Formula, Symmetry, Case, Theory, Remark, Result, experimental value
trigonal Cu2InGaO4, P-3m1, -, mBJ, doubtful, harmonic average of the effective mass of holes over crystal directions 3.944 mₑ, -
tetragonal Ca4SeTe3, P-4m2, -, WC, -, harmonic average of the effective mass of holes over crystal directions 1.407 mₑ, -
hexagonal RbSr2AsBr2, P-6m2, -, r²SCAN, -, harmonic average of the effective mass of holes over crystal directions 0.869 mₑ; G_H 14.09 GPa; VRH Young's modulus 35.60 GPa; single-crystal elastic constant C11 45.36 GPa; single-crystal elastic constant C12 19.93 GPa, -
monoclinic SnSi5C6, Cm, -, GGA-PBEsol, -, harmonic average of the effective mass of holes over crystal directions 0.737 mₑ, -
tetragonal NaAuRe2O8, I-4, -, GGA-PBEsol, doubtful, harmonic average of the effective mass of holes over crystal directions 3.041 mₑ, -
O3-NaCoO2, R-3m, "+3% uniaxial strain along [1-100], other dimensions held", WC, doubtful, harmonic average of the effective mass of holes over crystal directions 4.828 mₑ, -
KYHf2O6, Amm2, -, revPBE, -, harmonic average of the effective mass of holes over crystal directions 1.709 mₑ, -
cubic Cs4CaPb3Br12, Im-3m, -, LAK, -, harmonic average of the effective mass of holes over crystal directions 0.338 mₑ, -
rhombohedral ScIn2GaO6, R3, -, LDA, doubtful, harmonic average of the effective mass of holes over crystal directions 1.998 mₑ, -
rhombohedral SrAl2HfO6, R32, -, revPBE, doubtful, harmonic average of the effective mass of holes over crystal directions 1.977 mₑ, -
tetragonal zirconium germanate (ZrGeO4), I41/a, under uniaxial strain of +0.75% in the [001] direction, GLLB-SC, doubtful, harmonic average of the effective mass of holes over crystal directions 1.706 mₑ, -
rhombohedral Sc2Se2Te, R-3m, -, rev-vdW-DF2, -, harmonic average of the effective mass of holes over crystal directions 0.256 mₑ, -
hexagonal La2I3Br3, P-6, -1% isotropic strain within the (11-20) plane, GGA-PBEsol, -, harmonic average of the effective mass of holes over crystal directions 0.672 mₑ; strain energy per atom 1.185 meV atom⁻¹; half-trace of the in-plane stress tensor (compression negative) -0.534 GPa, -
trigonal BaCd2P2, P-3m1, "(0001)-plane biaxial strain: +1.6%, cell clamped out of plane", LDA, -, harmonic average of the effective mass of holes over crystal directions 0.142 mₑ; strain energy per atom 5.556 meV atom⁻¹; half-trace of the in-plane stress tensor (compression negative) 2.354 GPa, -
rhombohedral ScBN2, R3m, -, LDA, -, harmonic average of the effective mass of holes over crystal directions 2.456 mₑ, -
orthorhombic silica (SiO2), C2221, "(100)-plane biaxial strain: -4.5%, cell clamped out of plane", GLLB-SC, doubtful, harmonic average of the effective mass of holes over crystal directions 2.112 mₑ, -
Al4N3Cl3, -, "sheet, on the lattice of Ga4N3Cl3", LDA, -, harmonic average of the effective mass of holes over crystal directions 2.093 mₑ, -
monoclinic ZnSnGe2O4, Cm, -, LDA, -, harmonic average of the effective mass of holes over crystal directions 1.469 mₑ, -
InGaAl2N4, P-42m, -, PBE+D3(BJ), -, harmonic average of the effective mass of holes over crystal directions 0.490 mₑ, -
anti-K2NiF4-type Ba4As2O, -, +0.8% isotropic strain within the (100) plane, PBEsol+D3, -, harmonic average of the effective mass of holes over crystal directions 0.268 mₑ; strain energy per atom 1.328 meV atom⁻¹; half-trace of the in-plane stress tensor (compression negative) 0.804 GPa, -
trigonal lanthanum scandate (LaScO3), P3m1, -, r²SCAN, -, harmonic average of the effective mass of holes over crystal directions 1.961 mₑ, -
orthorhombic In6P5As, C222, -, LDA, -, harmonic average of the effective mass of holes over crystal directions 0.073 mₑ, -
rhombohedral Al2SeS, R3m, -, optB88-vdW, -, harmonic average of the effective mass of holes over crystal directions 0.504 mₑ; G_H 17.92 GPa; VRH Young's modulus 45.02 GPa; single-crystal elastic constant C11 96.98 GPa; single-crystal elastic constant C12 25.28 GPa, -
trigonal Ge2SbBiTe5, P3m1, -, GGA-PBEsol, -, harmonic average of the effective mass of holes over crystal directions 0.057 mₑ, -
InAlS3, P63/mmc, -, r²SCAN+rVV10, doubtful, harmonic average of the effective mass of holes over crystal directions 0.762 mₑ, -
Ba2TiSnO6, Fm-3m, -, vdW-DF-C09, doubtful, harmonic average of the effective mass of holes over crystal directions 1.116 mₑ, -
2H-MoTe2, P63/mmc, at 1 GPa, rev-vdW-DF2, -, harmonic average of the effective mass of holes over crystal directions 1.464 mₑ, -
Sr3CaPtO6, R-3c, -, MS2, -, harmonic average of the effective mass of holes over crystal directions 1.783 mₑ, -
hexagonal zinc sulfide (ZnS), P63mc, +1% isotropic strain within the (0001) plane, GGA-PBEsol, -, harmonic average of the effective mass of holes over crystal directions 0.361 mₑ; strain energy per atom 1.707 meV atom⁻¹; half-trace of the in-plane stress tensor (compression negative) 1.532 GPa, unstrained ZnS (phase not stated): hole mass = 0.58 m_e
rhombohedral NaSbTe2, R-3m, under uniaxial strain of +2.4% in the [0001] direction, LDA, doubtful, harmonic average of the effective mass of holes over crystal directions 0.607 mₑ, -
monoclinic MgCd2ZnTe4, Cm, -, GLLB-SC, -, harmonic average of the effective mass of holes over crystal directions 0.289 mₑ, -
tetragonal Na2HI, P4/mmm, P = 1 GPa, revPBE, -, harmonic average of the effective mass of holes over crystal directions 0.836 mₑ, -